Calculated properties

At the r2SCAN with HSE06 band edges level, C_O in low-temperature monoclinic BaBiO3 [P21/c, no. 14] (4e site, x = 0.21, y = 0.73, z = 0.46, in the growth limit that most favours the defect) (remark: further charges may be stable) shows a formation energy at the VBM for charge state 0 of 7.21 eV and a formation energy at the VBM for charge state -2 of 8.95 eV. According to DFT (r2SCAN), BaIr2In9 (10-10) [P6/mmm, no. 191] (a half layer of BaIn termination above 2 In) has a change in distance of the outermost In atoms from the slab midplane on relaxation of -0.04 Å and a change in distance of the outermost Ba atoms from the slab midplane on relaxation of -0.59 Å. According to r2SCAN with HSE06 band edges, H_i in melilite-type Ba2ZnGe2O7 (growth conditions most conducive to defect formation) (remark: further charges may be stable) has a defect formation energy E^f for a mid-gap Fermi level of 0.70 eV. According to hybrid DFT (HSE06), Ba on Mo's site in 2H-MoS2 [P63/mmc] (remark: further charges may be stable) has a 300 K emission peak width (FWHM) for capture of a CBM electron by the 0 charge state of 0.19 eV. According to hybrid DFT (HSE06), the (21-30) surface of hexagonal K2SiF6 [P63mc] (ending in F over F, half a plane of F, half a plane of K, half a plane of F, F, KSi and F, from the bulk band edges) has an electron affinity (EA) of 0.1 eV. At the DFT (r2SCAN) level, an isolated Sr solute atom in δ-Ni2Si (remark: it replaces Si) shows a heat of solution ΔH_sol at the solubility limit of 4.02 eV and a ΔV of 17.7 Å³ per solute atom. At the r2SCAN+rVV10 with HSE06 band edges level, N_Te in AgZn2InTe4 [I-42m, no. 121] (growth conditions most conducive to defect formation) shows a formation energy at the VBM for charge state 0 of 3.46 eV and a formation energy at the VBM for charge state -1 of 3.51 eV. At the r2SCAN with HSE06 band edges level, interstitial O in Ga7AlO12 [P-1] (in the growth that favours it most) (remark: further charges may be stable) shows a formation energy at the VBM for charge state +2 of 1.58 eV, a formation energy at the VBM for charge state +1 of 2.25 eV, a formation energy at the VBM for charge state 0 of 3.41 eV, a formation energy at the VBM for charge state -1 of 6.71 eV and a formation energy at the VBM for charge state -2 of 9.81 eV. At the hybrid DFT (HSE06) level, a nearest-neighbor Li_Mg–B_Mg pair in MgO (remark: some electrons of B_Mg(-2) may be the host's own) shows a pairing energy (energy released on pairing) for Fermi energy at the conduction band edge of -0.02 eV. According to hybrid DFT (HSE06), Gd2CuO4 (111) [Cmce, no. 64] (a half layer of O termination above 2 Gd, from the bulk band edges) has an electron affinity (EA) of 3.2 eV. According to DFT (r2SCAN), CaCu4P3 (001) [P4/mmm, no. 123] (a half layer of Ca termination above P) has a half the trace of the surface stress tensor (tensile positive) of 2.6 N/m. According to DFT (r2SCAN), the (131) surface of Sr3Ir2C [C2/c] (ending in Sr (out of Sr3Ir2C) over Sr2Ir2C (out of Sr3Ir2C) and Sr3Ir2C) has a WF of 2.6 eV. At the r2SCAN with HSE06 band edges level, Sr7Zr(BO3)6 [R-3] shows a p-type pinning level above the valence band edge of 1.76 eV and an EC − EF at the n-type dopability limit of 1.16 eV. According to DFT (r2SCAN), Fe5Al6 (001) [Immm, no. 71] (Fe termination above 2 Al) has a local moment on the iron atoms nearest the surface of 2.39 μB. At the r2SCAN with HSE06 band edges level, V_Y in YOF [P21/c, no. 14] shows a (-3/-2) charge transition level above the VBM of 2.68 eV and a (-3/-2) charge transition level below the CBM of 3.98 eV. According to r2SCAN with HSE06 band edges, H_i in Sc2(CN2)3 [R-3c, no. 167] has a (-1/+1) charge transition level above the VBM of 2.83 eV and a (-1/+1) charge transition level below the CBM of 1.84 eV.